Simulation summary

amorphous InGaZnO4 quenched at 3 K/ps, O atom (bonded to 1 In, 1 Ga and 1 Zn; 2.80 Å from the defect) at an O vacancy holding two H (charge 0; as two H on metals; the missing O was bonded to 1 In, 1 Ga and 2 Zn; nearest metals Ga at 1.9 Å, Zn at 2.2 Å, In at 2.4 Å, Zn at 2.5 Å and Ga at 3.5 Å) / LAK on r²SCAN geometries (remark: such values missed their lab check; a learned potential made the glass) / quadrupole coupling C_Q of ¹⁷O 4.81 MHz